Simulation summary

β-Si3N4(0001) with 6.0 NH2 and 6.0 NH per nm², band of the antisymmetric C-H stretch of CH3 bonded to N (the higher in wavenumber of 2 such; 3 modes per cell) at the reacting site after the step N-H* + Hf(NMe2)4 → N-Hf(NMe2)3* + HNMe2, 1.5 nm² cell
functional: GGA-PBEsol
remark: not checked against measurements; the product may have lower forms
infrared intensity (per cell, field normal to the surface): 4.9 km/mol

one copper atom on an unsupported 1T-phase PtSe2 monolayer with one selenium vacancy on the upper side
functional: rev-vdW-DF2 on r2SCAN+rVV10 geometries
remark: the same calculation in r2SCAN+rVV10 missed its lab check; the highest hop lies on one face, not in the crossing
energy relative to the free atom (at the transition state for passing through): -1.73 eV
energy relative to an adatom on the pristine sheet (at the transition state for passing through): 0.01 eV

N on O's site in amorphous In-Zn oxide (In:Zn = 1:5), at an O site originally bonded to Zn at 1.96 Å, Zn at 1.99 Å, Zn at 2.01 Å, Zn at 2.09 Å
functional: r²SCAN
remark: a learned potential made the glass; not checked against measurements, and a related check on crystals missed; a single hole may be bound too weakly; one site in one model
transition level below conduction band (+1/0): 0.39 eV
transition level below conduction band (0/-1): 0.26 eV
transition level above valence band (+1/0): 0.60 eV
transition level above valence band (0/-1): 0.74 eV

interstitial O in amorphous In-Zn oxide (In:Zn = 2:1), at a site where it rests at charge 0 as a peroxide ion, with O bonded to In at 2.07 Å, In at 2.37 Å, and O bonded to Zn at 2.02 Å, In at 2.26 Å, In at 2.28 Å, Fermi level at the conduction band minimum, against ½O2
functional: r²SCAN
remark: a learned potential made the glass; not checked against measurements, and a related check on crystals missed; one site in one model
formation energy (charge 0): 0.90 eV